Computed values

According to PBE+D3(BJ), Al₄SSe₃ in P3m1, no. 156 (remark: doubtful) has a volume of 23.7 Å³/atom.